- amorphous In-Ga oxide (In:Ga = 1:5), O atom (bonded to 1 In and 1 Ga; 2.79 Å from the defect) at an O vacancy holding one H (charge +1; as H on metal; the missing O was bonded to 4 Ga; nearest metals Ga at 1.9 Å, Ga at 2.2 Å, Ga at 2.3 Å, Ga at 2.5 Å and Ga at 3.3 Å): HSE06 on r²SCAN geometries (remark: such values missed their lab check; a learned potential made the glass) quadrupole coupling C_Q of ¹⁷O 5.57 MHz
- amorphous gallium zinc oxide with an atomic Ga:Zn ratio of 1:2, O atom (bonded to 1 Ga and 3 Zn; 3.15 Å from the defect) (the higher in coupling of 2 such) at an O vacancy (charge 0; the missing O was bonded to 1 Ga and 3 Zn; nearest metals Zn at 1.4 Å, Zn at 1.8 Å, Zn at 1.8 Å, Ga at 3.2 Å and Zn at 3.2 Å): r2SCAN meta-GGA (remark: such values missed their lab check; a learned potential made the glass; includes a lasting rearrangement of the glass) quadrupole coupling C_Q of ¹⁷O -2.47 MHz, field-gradient asymmetry η 0.39
- amorphous Ga2O3 (a-Ga2O3), O atom (bonded to 3 Ga at 1.90 to 1.92 Å), quenched sample no. 5, free of defects: HSE06 on r²SCAN geometries (remark: such values missed their lab check; a learned potential made the glass) quadrupole coupling C_Q of ¹⁷O 5.29 MHz
- amorphous InGaZnO_x (In/Ga/Zn molar ratio 1/2/1), O atom (bonded to 2 Ga and 1 Zn; to 2 Ga and 2 Zn without the defect; 2.77 Å from the defect) at interstitial H (charge -1; as H on metal; nearest metals Ga at 1.6 Å, Zn at 2.2 Å, Zn at 2.6 Å, Ga at 3.1 Å and Ga at 3.2 Å): LAK on r²SCAN geometries (remark: such values missed their lab check; a learned potential made the glass; usually not the lowest form at this charge; includes a lasting rearrangement of the glass) quadrupole coupling C_Q of ¹⁷O -4.21 MHz
- amorphous gallium zinc oxide with an atomic Ga:Zn ratio of 2:1, O atom (bonded to 2 Ga and 1 Zn at 1.85 to 1.96 Å), quenched sample no. 7, free of defects: r2SCAN meta-GGA (remark: such values missed their lab check; a learned potential made the glass) quadrupole coupling C_Q of ¹⁷O 5.86 MHz, field-gradient asymmetry η 0.58
- amorphous InGaZnO_x (In/Ga/Zn molar ratio 2/1/2), O atom (bonded to 1 In, 1 Ga and 2 Zn at 1.86 to 2.43 Å), quenched sample no. 7, free of defects: r2SCAN meta-GGA (remark: such values missed their lab check; a learned potential made the glass; the sign means little, as η is near 1) quadrupole coupling C_Q of ¹⁷O 3.16 MHz, field-gradient asymmetry η 0.99
- amorphous InGaZnO_x (In/Ga/Zn molar ratio 1/4/1), O atom (neighbours Ga at 1.87 Å (which has 4 O), In at 2.11 Å (5 O), In at 2.22 Å (5 O); 2.62 Å from the defect) at an O vacancy holding one H (charge +1; as H on metal; the missing O was bonded to 1 In and 2 Ga; nearest metals Ga at 1.8 Å, Ga at 1.9 Å, In at 2.4 Å, Ga at 3.2 Å and Ga at 3.5 Å): HSE06 on r²SCAN geometries (remark: such values missed their lab check; a learned potential made the glass; the sign means little, as η is near 1) quadrupole coupling C_Q of ¹⁷O 5.81 MHz, field-gradient asymmetry η 0.90
- amorphous In-Zn oxide (In:Zn = 1:2), O atom (bonded to 2 In and 2 Zn; 3.86 Å from the defect) at interstitial H (charge -1; as a hydroxyl; nearest metals Zn at 2.2 Å, Zn at 2.4 Å, Zn at 2.5 Å, In at 2.7 Å and In at 2.7 Å): HSE06 on r²SCAN geometries (remark: such values missed their lab check; a learned potential made the glass; metals trap two of the electrons, and in HSE06 such forms are almost never as stable as charge +1; includes a lasting rearrangement of the glass) quadrupole coupling C_Q of ¹⁷O 2.05 MHz
- amorphous In2O3 (a-In2O3), O atom (bonded to 3 In; to 4 In without the defect; 3.61 Å from the defect) at an O vacancy holding one H (charge +1; as H on metal; the missing O was bonded to 3 In; nearest metals In at 2.1 Å, In at 2.2 Å, In at 2.3 Å, In at 3.1 Å and In at 3.2 Å): r2SCAN meta-GGA (remark: such values missed their lab check; a learned potential made the glass) quadrupole coupling C_Q of ¹⁷O -3.21 MHz, field-gradient asymmetry η 0.63
- amorphous indium zinc oxide with an atomic In:Zn ratio of 2:1, O atom (bonded to 2 In and 2 Zn; 3.14 Å from the defect) at an O vacancy holding one H (charge +1; as H on metal; the missing O was bonded to 4 In; nearest metals In at 1.9 Å, In at 2.1 Å, In at 2.4 Å, In at 2.6 Å and In at 3.3 Å): HSE06 on r²SCAN geometries (remark: such values missed their lab check; a learned potential made the glass) quadrupole coupling C_Q of ¹⁷O 2.46 MHz
- amorphous indium gallium oxide with an atomic In:Ga ratio of 1:1, O atom (bonded to 1 In and 2 Ga; 2.90 Å from the defect) at an O vacancy with one H 3.7 Å away (charge -1; as H on metal; the missing O was bonded to 1 In and 2 Ga; the metals nearest to the vacant site are In at 1.5 Å, In at 2.0 Å, In at 2.4 Å, In at 3.3 Å and Ga at 3.3 Å): HSE06 on r²SCAN geometries (remark: such values missed their lab check; a learned potential made the glass; it may ionize in a larger cell; metals trap two of the electrons, and in HSE06 such forms are almost never as stable as charge +1) quadrupole coupling C_Q of ¹⁷O 5.66 MHz
- amorphous In-Zn oxide (In:Zn = 1:5), O atom (bonded to 2 In and 2 Zn; 3.34 Å from the defect) at interstitial H (charge +1; as a hydroxyl; nearest metals Zn at 2.2 Å, Zn at 2.4 Å, Zn at 2.5 Å, Zn at 2.6 Å and Zn at 3.0 Å): r2SCAN meta-GGA (remark: such values missed their lab check; a learned potential made the glass; includes a lasting rearrangement of the glass) quadrupole coupling C_Q of ¹⁷O -2.40 MHz, field-gradient asymmetry η 0.36
- amorphous InGaZnO_x (In/Ga/Zn molar ratio 1/1/4), O atom (bonded to 1 In and 3 Zn; 2.78 Å from the defect) at an O vacancy (charge +2; the missing O was bonded to 1 In and 3 Zn; nearest metals Zn at 1.8 Å, Zn at 2.0 Å, Zn at 2.2 Å, In at 2.4 Å and Ga at 3.5 Å): LAK on r²SCAN geometries (remark: such values missed their lab check; a learned potential made the glass) quadrupole coupling C_Q of ¹⁷O 3.45 MHz
- amorphous InGaZnO_x (In/Ga/Zn molar ratio 2/1/1), O atom (bonded to 2 In and 2 Zn; to 2 In and 1 Zn without the defect; 2.66 Å from the defect) at an O vacancy with one H 3.4 Å away (charge -1; as H on metal; the missing O was bonded to 3 In and 1 Zn; the metals nearest to the vacant site are Ga at 1.6 Å, In at 1.7 Å, In at 2.4 Å, Zn at 3.0 Å and In at 3.6 Å): r2SCAN meta-GGA (remark: such values missed their lab check; a learned potential made the glass; metals trap two of the electrons, and in HSE06 such forms are almost never as stable as charge +1) quadrupole coupling C_Q of ¹⁷O -2.99 MHz, field-gradient asymmetry η 0.19
- amorphous indium zinc oxide with an atomic In:Zn ratio of 5:1, O atom (bonded to 4 In at 2.12 to 2.35 Å), quenched sample no. 7, free of defects: r2SCAN meta-GGA (remark: such values missed their lab check; a learned potential made the glass) quadrupole coupling C_Q of ¹⁷O 1.99 MHz, field-gradient asymmetry η 0.78
- amorphous In-Ga-Zn oxide (In:Ga:Zn = 3:2:1), O atom (bonded to 2 In, 1 Ga and 1 Zn at 1.90 to 2.28 Å) (the higher in coupling of 2 such), defect-free, quenched sample 5: HSE06 on r²SCAN geometries (remark: such values missed their lab check; a learned potential made the glass) quadrupole coupling C_Q of ¹⁷O -2.88 MHz
- amorphous InGaZnO_x (In/Ga/Zn molar ratio 1/3/2), O atom (bonded to 1 In and 2 Ga; 3.74 Å from the defect) (the lower in coupling of 2 such) at interstitial H (charge +1; as a hydroxyl; nearest metals Ga at 2.4 Å, In at 2.5 Å, In at 2.5 Å, Zn at 2.7 Å and Ga at 2.9 Å): HSE06 on r²SCAN geometries (remark: such values missed their lab check; a learned potential made the glass) quadrupole coupling C_Q of ¹⁷O 4.56 MHz
- amorphous indium gallium oxide with an atomic In:Ga ratio of 1:2, O atom (bonded to 3 In and 1 Ga; to 2 In and 1 Ga without the defect; 3.14 Å from the defect) at interstitial H (charge -1; as a hydroxyl; nearest metals Ga at 2.5 Å, Ga at 2.5 Å, Ga at 2.5 Å, Ga at 2.6 Å and In at 2.8 Å): LAK on r²SCAN geometries (remark: such values missed their lab check; a learned potential made the glass; metals trap two of the electrons, and in HSE06 such forms are almost never as stable as charge +1; includes a lasting rearrangement of the glass) quadrupole coupling C_Q of ¹⁷O -1.21 MHz
- amorphous gallium zinc oxide with an atomic Ga:Zn ratio of 5:1, O atom (bonded to 1 Ga and 2 Zn; 3.44 Å from the defect) at interstitial H (charge -1; as H on metal; nearest metals Ga at 1.7 Å, Ga at 1.8 Å, Ga at 2.8 Å, Ga at 3.0 Å and Ga at 3.6 Å): HSE06 on r²SCAN geometries (remark: such values missed their lab check; a learned potential made the glass; usually not the lowest form at this charge; includes a lasting rearrangement of the glass) quadrupole coupling C_Q of ¹⁷O 4.86 MHz
- amorphous gallium zinc oxide with an atomic Ga:Zn ratio of 1:1, O atom (bonded to 4 Zn at 1.93 to 2.15 Å), quenched sample no. 6, free of defects: HSE06 on r²SCAN geometries (remark: such values missed their lab check; a learned potential made the glass) quadrupole coupling C_Q of ¹⁷O -3.46 MHz
- amorphous indium gallium oxide with an atomic In:Ga ratio of 2:1, O atom (bonded to 2 In and 1 Ga at 1.83 to 2.18 Å), quenched sample no. 6, free of defects: r2SCAN meta-GGA (remark: such values missed their lab check; a learned potential made the glass) quadrupole coupling C_Q of ¹⁷O 5.29 MHz, field-gradient asymmetry η 0.36
- amorphous indium gallium oxide with an atomic In:Ga ratio of 3:1, O atom (bonded to 4 In; 3.39 Å from the defect) at an O vacancy (charge 0; the missing O was bonded to 4 In; nearest metals In at 1.5 Å, In at 2.2 Å, In at 2.2 Å, In at 2.5 Å and In at 3.7 Å): r2SCAN meta-GGA (remark: such values missed their lab check; a learned potential made the glass) quadrupole coupling C_Q of ¹⁷O -1.84 MHz, field-gradient asymmetry η 0.30
- amorphous InGaZnO_x (In/Ga/Zn molar ratio 2/3/1), O atom (of a hydroxyl; neighbours Ga at 1.91 Å (which has 4 O), In at 2.29 Å (6 O), In at 2.52 Å (4 O); H at 0.997 Å; 1.0 Å from the defect) at interstitial H (charge -1; as a hydroxyl; nearest metals Ga at 2.3 Å, Ga at 2.3 Å, Ga at 2.7 Å, In at 2.8 Å and In at 2.9 Å): LAK on r²SCAN geometries (remark: such values missed their lab check; a learned potential made the glass; metals trap two of the electrons, and in HSE06 such forms are almost never as stable as charge +1; the sign means little, as η is near 1) quadrupole coupling C_Q of ¹⁷O -5.11 MHz, field-gradient asymmetry η 0.86
- amorphous InGaZnO_x (In/Ga/Zn molar ratio 5/1/6), O atom (bonded to 1 In and 3 Zn; 3.81 Å from the defect) at interstitial H (charge -1; as a hydroxyl; nearest metals Zn at 2.3 Å, Zn at 2.6 Å, In at 2.7 Å, In at 2.9 Å and In at 2.9 Å): HSE06 on r²SCAN geometries (remark: such values missed their lab check; a learned potential made the glass; it may ionize in a larger cell; metals trap two of the electrons, and in HSE06 such forms are almost never as stable as charge +1; includes a lasting rearrangement of the glass) quadrupole coupling C_Q of ¹⁷O -2.91 MHz